Computed values

When a gain peak (mostly the symmetric C-H stretch of CH3 bonded to Si) in the infrared difference spectrum (after less before, reacting groups only, field normal to the surface, 20 cm-1 line width) of the step O-H* + SiMe3(NMe2) → O-SiMe3* + HNMe2 on Si(111), with one OH on each top Si atom (1.2 nm² cell) is calculated with r2SCAN+rVV10 (remark: not checked against measurements; an idealized termination; the product may have lower forms), the IR intensity gain per cell, expressed as a single line of equal peak height is 9.7 km/mol.
We ran r2SCAN+rVV10 on a gain peak (mostly the O-H stretch of hydrogen-bonded OH bonded to two Hf) in the infrared difference spectrum (after less before, reacting groups only, field normal to the surface, 20 cm-1 line width) of the step O-H* + SiMe3(NMe2) → O-SiMe3* + HNMe2 on amorphous HfO2 surface model (OH coverage = 6.7 nm⁻²) (simulation cell of 1.2 nm²) (remark: not checked against measurements; one small patch, and a learned potential made the glass; the product may have lower forms) and found that its IR intensity gain per cell, expressed as a single line of equal peak height is 10 km/mol.